First-principles data

Crystal	Space group	Functional	Result
rhombohedral Y2Co17	R-3m	r2SCAN	bulk resistivity times mean free path along the axis where the product is largest 16.2 ×10⁻¹⁶ Ω m²; spin polarisation of the current 82 %
CuNi2Te3	P21/m	r²SCAN+rVV10	bulk resistivity times mean free path along the axis where the product is largest 46.4 ×10⁻¹⁶ Ω m²
Ca2Fe2Si2N	C2/m	r2SCAN	bulk resistivity times mean free path along the axis where the product is largest 43.1 ×10⁻¹⁶ Ω m²
orthorhombic ScPt2In2	Pmmn	r2SCAN	bulk resistivity times mean free path along the axis where the product is largest 27.2 ×10⁻¹⁶ Ω m²
monoclinic Sc2Zn3Ga2	C2/m	r2SCAN	bulk resistivity times mean free path along the axis where the product is largest 19.4 ×10⁻¹⁶ Ω m²
NaTl3Mn2Br9	P-3m1	r²SCAN+U+rVV10	bulk resistivity times mean free path along the axis where the product is largest 358 ×10⁻¹⁶ Ω m²; spin polarisation of the current 100 %
monoclinic Np2O2Br5	C2/m	r²SCAN+U	bulk resistivity times mean free path along the axis where the product is largest 675 ×10⁻¹⁶ Ω m²; spin polarisation of the current 100 %
In8Ga	I4/mmm	r2SCAN	bulk resistivity times mean free path along the axis where the product is largest 9.02 ×10⁻¹⁶ Ω m²
triclinic Mn2Al3	P-1	r2SCAN	bulk resistivity times mean free path along the axis where the product is largest 32.9 ×10⁻¹⁶ Ω m²
orthorhombic Sr2Pd5Sn4	Fmmm	r2SCAN	bulk resistivity times mean free path along the axis where the product is largest 24.9 ×10⁻¹⁶ Ω m²
orthorhombic IrAl2	Cmcm	r2SCAN	bulk resistivity times mean free path along the axis where the product is largest 62.4 ×10⁻¹⁶ Ω m²
tetragonal AgZn5Ga2	I4/mmm	r2SCAN	bulk resistivity times mean free path along the axis where the product is largest 10.6 ×10⁻¹⁶ Ω m²
monoclinic La3CoZn	C2/m	r2SCAN	bulk resistivity times mean free path along the axis where the product is largest 39.6 ×10⁻¹⁶ Ω m²
monoclinic Sc8CoNi2	C2/m	r2SCAN	bulk resistivity times mean free path along the axis where the product is largest 47.2 ×10⁻¹⁶ Ω m²; spin polarisation of the current -13 %
tetragonal LaCuAlSi2	I-4m2	r2SCAN	bulk resistivity times mean free path along the axis where the product is largest 22.7 ×10⁻¹⁶ Ω m²
Ru2GaAl	P4/mmm	r2SCAN	bulk resistivity times mean free path along the axis where the product is largest 6.46 ×10⁻¹⁶ Ω m²